First-principles data

Within r²SCAN, BaNiTiS3 (Cmcm) is found to have an average net Bader charge per Ba atom of 1.43 e, an average net Bader charge per Ni atom of 0.35 e, an average net Bader charge per Ti atom of 1.76 e and an average net Bader charge per S atom of -1.18 e.